Calculated properties

## monoclinic Nb3Ta2Ti2 (C2/m)
DFT-r2SCAN results
states at the Fermi level: 1.56 per eV per atom